Calculated properties

| compound | space group | system | method | closest N-Re contact [Å] | d(N–nearest ideal Re site) [Å] |
|---|---|---|---|---|---|
| Re | P63/mmc | interstitial N, most stable site, N next to 6 Re | r2SCAN meta-GGA | 2.05 | 1.95 |